Calculated properties

We ran DFT (r2SCAN) on Fe2Pt8Au (C2/m, #12) and found that its iron site moment is 3.49 Bohr magnetons and its gold site moment is 0.06 Bohr magnetons.
When CuMnO3F (C2/m) is calculated with r2SCAN+U, the copper site moment is 0.13 Bohr magnetons and the manganese site moment is 2.59 Bohr magnetons.
We ran DFT (r2SCAN) on Yb6RuO12 (R-3) and found that its ytterbium site moment is 0.98 Bohr magnetons and its ruthenium site moment is 1.66 Bohr magnetons.
When Rb2HgNpCl6 (R-3, #148) is calculated with r2SCAN+rVV10, the neptunium site moment is 2.87 Bohr magnetons.